Calculated properties

formula, system, functional, remark, E_vac − E_VBM [eV]
GaS, "sheet, two layers, turned 180°, S over S", HSE06@PBE, -, 6.6
Ga2TeSe, "2D form, 180°-twisted bilayer with Te in the hollow position", HSE, doubtful, 5.8